Co₉Ag₂Cu in No. 6 by PET-OMat-S (machine-learned potential) => E_form 0.20 eV atom⁻¹
ordered Na₀.₂₅Rb₀.₇₅H in No. 47 by r2SCAN meta-GGA => E_form -0.21 eV atom⁻¹